Calculated properties

compound  space group  theory  result
LaCuAl3  I-4m2  DFT-r2SCAN  mean Bader basin volume (La) 23.2 Å³; mean Bader basin volume (Cu) 21.0 Å³; mean Bader basin volume (Al) 18.5 Å³
MgZrBi  No. 129  DFT-r2SCAN  mean Bader charge (Mg) 1.37 e; mean Bader charge (Zr) 0.50 e; mean Bader charge (Bi) -1.87 e
C6H4N2O7U  No. 19  r2SCAN+rVV10  electrons per atom (filled shells, U 6d) 1.7; band centre from the valence band top (filled shells, U 6d) -3.42 eV; electrons per atom (filled shells, U 5f) 2.6; band centre from the valence band top (filled shells, U 5f) -1.61 eV; electrons per atom (filled shells, C 2p) 2.4; band centre from the valence band top (filled shells, C 2p) -5.43 eV
Ag2PoSe3  No. 15  r2SCAN+rVV10  interband ε2 (0.5 eV) 28; interband ε2 (0.75 eV) 41; interband ε2 (1 eV) 46; interband ε2 (1.25 eV) 41; interband ε2 (1.5 eV) 36; interband ε2 (2 eV) 32